First-principles data

r2SCAN predicts that FeCo$_{5}$Ga$_{4}$ [P4/mmm, no. 123] (ε$_{biax}$ = -0.8% in the (100) plane) has a net magnetic moment μ of 0.62 Bohr magnetons per atom.